Computed values

Crystal	Space group	System	Theory	Remark	Result
silver copper sulfide AgCuS	Cmcm	(010) slab, 10.3 Å slab	PBE	-	E_vac − E_VBM 4.8 eV
AlB₄P₅	Cm	neutral boron vacancy (V_B) (site 3 of 4), pure-element reservoirs, 30-atom supercell	PW91	doubtful: it includes the strain energy of another functional's geometry	formation energy E_f 3.2 eV